## CuTlS2 in P-4m2
rSCAN results
energy of formation: -0.35 eV per atom
measured: CuTlS2 (phase not stated): formation enthalpy -98.6 kJ/mol, or -0.255 eV/atom (298 K, EMF)

## CrMnRh4Al2 in P4/mmm
PBEsol results
energy of formation: -0.57 eV per atom